Calculated properties

With PBEsol, we obtain for KGaPo2 (I4/mcm) a K0 of 19 GPa.
Calculations on full-Heusler HfNi2Sn (Fm-3m) with optB88-vdW yield a density of electronic states g(E) within roughly 0.4 eV on either side of the Fermi level of 0.517 states/eV per atom.
Calculations on a neutral S vacancy in Be2Zn4SSe5 (P3m1) (48-atom cell, from the pure elements) with PET-MAD-S 1.6 (machine-learned potential) yield an E_form of 4.45 eV.
Calculations on the (100) surface plane of ZnHgMg2Se4 (I-42m) (8.9 Å film) with HSEsol yield a theoretical direct band gap of 1.890 eV.
Calculations on a sheet of TaSeTe (P3m1) (1 layer) with TM (remark: doubtful: it includes the strain energy of another functional's geometry) yield an E_form of -0.53 eV atom⁻¹.
With PBEsol, we obtain for the (100) surface plane of InAu2Hf2 (P4_2/mnm) (11.2 Å film) a work function Φ of 4.24 eV.
Calculations on a neutral Na vacancy (V_Na) (site 2 of 2) in TlAgNa2F6 (R3) (30-atom cell, from the pure elements) with r2SCAN yield an E_form of 4.91 eV.
With HSE12s, we obtain for the (110) surface plane of CuAg2Mg (Fm-3m) (8.9 Å film) a theoretical band gap of 0.00 eV.
With HSE06+D3(BJ), we obtain for a neutral Ta vacancy (site 1 of 4) in Ta4MoSe10 (Cm) (45-atom cell, from the pure elements) (remark: doubtful: it includes the strain energy of another functional's geometry) an E_form of 5.34 eV.
With GAM, we obtain for the (110) surface of Zr2Sn (I4/mmm) (13.1 Å film) (remark: doubtful: it includes the strain energy of another functional's geometry) a surface formation energy of 1.63 J m-2.
Calculations on Al2MgGeO6 (C2/c) with MACE-MPA-0 (machine-learned potential) yield a mean atomic volume of 11.6 A^3/atom.
Calculations on Ti2MoP2 (P4/mbm) with PBEsol yield an E_form of -1.06 eV atom⁻¹.